Simulation summary

## beta-Ge3N4 (space group P63/m), (0001) surface, 7.7 Å film
GGA-PBEsol results
surface energy: 2.17 J/m²

## trigonal VSiC2 (space group P3m1), (11-20) facet, 7.8 Å thin film
GGA-PBEsol results
surface energy: 2.40 J/m²

## orthorhombic Al3PN2 (space group Cmc21), (110) facet, 15.1 Å thin film
PBE+D3(BJ) results
remark: doubtful: it includes the strain energy of another functional's geometry
surface energy: 1.58 J/m²

## orthorhombic MnFe2Co (space group Imm2), (010) facet, 6.0 Å thin film
r²SCAN results
remark: doubtful: it includes the strain energy of another functional's geometry
surface energy: 2.25 J/m²

## orthorhombic Ga (gallium) (space group Cmce), (010) facet, 15.3 Å thin film
LDA results
surface energy: 1.19 J/m²
lab value: Ga (Cmce): mean surface energy = 0.77 J/m² (293 K)

## rhombohedral CdGeO3 (cadmium metagermanate) (space group R-3c), (11-20) facet, 5.3 Å thin film
GGA-PBEsol results
surface energy: 0.70 J/m²

## orthorhombic GaAlN2 (space group Pmn21), (100) facet, 4.7 Å thin film
MACE-MPA-0 (machine-learned potential) results
surface energy: 1.90 J/m²

## NbTa2O6 (space group P-3m1), (10-10) surface, 9.4 Å film
MACE-MPA-0 (machine-learned potential) results
surface energy: 0.60 J/m²

## w-indium nitride, (11-20) facet, 7.0 Å thin film
LDA results
surface energy: 1.61 J/m²

## delafossite CuInO2 (space group R-3m), (11-20) surface, 5.0 Å film
vdW-DF-cx results
remark: doubtful: it includes the strain energy of another functional's geometry
surface energy: 1.22 J/m²

## trigonal GaAlNP (space group P3m1), (11-20) facet, 5.2 Å thin film
GGA-PBE results
surface energy: 0.60 J/m²

## R-niobium(V) oxide, (100) facet, 12.9 Å thin film
revPBE results
surface energy: 0.56 J/m²

## TaNbW3 (space group I4mm), (110) surface, 9.1 Å film
MACE-MPA-0 (machine-learned potential) results
surface energy: 2.90 J/m²

## scheelite-type lead molybdate, (001) facet, 6.0 Å thin film
PET-OMat-S (machine-learned potential) results
surface energy: 0.16 J/m²

## monoclinic Ba2LaTaO6 (space group C2/m), (010) facet, 12.3 Å thin film
GGA-PBE results
surface energy: 0.99 J/m²

## orthorhombic GaAl2N3 (space group Cmc21), (100) facet, 14.1 Å thin film
GGA-PBEsol results
surface energy: 2.43 J/m²

## B2 iron monoaluminide, (110) facet, 10.2 Å thin film
PBE+rVV10L results
remark: doubtful: it includes the strain energy of another functional's geometry
surface energy: 2.22 J/m²

## trigonal Hg2SSe (space group P3m1), (11-20) facet, 6.4 Å thin film
GGA-PBEsol results
surface energy: 0.19 J/m²

## theta-aluminum oxide (space group C2/m), (100) facet, 11.5 Å thin film
GGA-PBEsol results
surface energy: 0.75 J/m²
lab value: Al2O3 (phase not stated): mean surface energy = 0.905 J/m² (face)

## cubic MgO (magnesium oxide) (space group Fm-3m), (110) facet, 11.9 Å thin film
r2SCAN+rVV10 results
surface energy: 2.67 J/m²
lab value: MgO (Fm-3m): mean surface energy = 1 J/m² (298 K, in vacuum)

## tetragonal Bi2O2Te (bismuth oxytelluride) (space group I4/mmm), (101) facet, 11.3 Å thin film
GGA-PBE results
remark: doubtful: it includes the strain energy of another functional's geometry
surface energy: 0.39 J/m²

## tetragonal Th2Cu (space group I4/mcm), (101) facet, 6.7 Å thin film
PET-OMat-S (machine-learned potential) results
surface energy: 1.06 J/m²

## stishovite (silica), (110) facet, 6.0 Å thin film
GGA-PBE results
surface energy: 0.79 J/m²
lab value: SiO2 (amorphous): mean surface energy = 0.259 J/m² (296 K, surface in air, HF solution calorimetry)

## hexagonal SrAs (space group P-62m), (10-10) facet, 21.4 Å thin film
GGA-PBE results
remark: doubtful: it includes the strain energy of another functional's geometry
surface energy: 0.90 J/m²

## trigonal Cd2PCl (space group P3m1), (11-20) facet, 6.5 Å thin film
PBE+D3(BJ) results
remark: doubtful: it includes the strain energy of another functional's geometry
surface energy: 0.37 J/m²

## beta-tin-type indium antimonide, (100) facet, 11.9 Å thin film
revPBE results
remark: doubtful: it includes the strain energy of another functional's geometry
surface energy: 0.21 J/m²

## AlN (space group Fm-3m), (110) surface, 10.1 Å film
MEAM (force field) results
surface energy: 2.70 J/m²

## monoclinic W3Mo4 (space group C2/m), (110) facet, 4.3 Å thin film
GGA-PBEsol results
surface energy: 3.35 J/m²

## rhombohedral MgZn3O4 (space group R3m), (11-20) facet, 6.5 Å thin film
SevenNet-0 (machine-learned potential) results
surface energy: 0.99 J/m²

## monoclinic CoNiCu (space group C2/m), (100) facet, 12.2 Å thin film
LDA results
remark: doubtful: it includes the strain energy of another functional's geometry
surface energy: 2.85 J/m²

## orthorhombic Cu3Al (space group Pmmn), (100) facet, 8.5 Å thin film
revPBE results
remark: doubtful: it includes the strain energy of another functional's geometry
surface energy: 1.14 J/m²

## monoclinic GeSiO4 (space group P21), (001) facet, 21.4 Å thin film
SevenNet-0 (machine-learned potential) results
surface energy: 1.44 J/m²